Task: estimate the DFT-PBEsol result for CuAg3Hf2P4 (Cm).
Answer: density of states within about 0.4 eV of the Fermi level 0.163 states/eV per atom